DFT results

Q: What does DFT-PBE give for ThIrAs (space group P6_3mc, hexagonal)?
A: The net moment is 0.00 μB per atom.

Task: estimate the DFT-PBE result for NaIn2AlF6 (space group Fm-3m, cubic).
Answer: net moment 0.00 μB per atom

Task: estimate the r²SCAN+rVV10 result for K3In2Br5 (space group I4/mmm, tetragonal).
Answer: net moment 0.00 μB per atom

Task: estimate the DFT (r2SCAN) result for FePtBe2 (space group I4/mmm, tetragonal).
Answer: net moment 0.00 μB per atom

Q: What does DFT (r2SCAN) give for Pt3Ga (space group P4/mmm)?
A: The net moment is 0.00 μB per atom.

Task: estimate the DFT-PBE result for Th2N2S (space group P-3m1).
Answer: net moment 0.00 μB per atom

Task: estimate the DFT (r2SCAN) result for TlCo2SbO6 (space group P312, trigonal).
Answer: net moment 0.00 μB per atom

Task: estimate the DFT (r2SCAN) result for KWSbO6 (space group F-43m, cubic).
Answer: net moment 0.00 μB per atom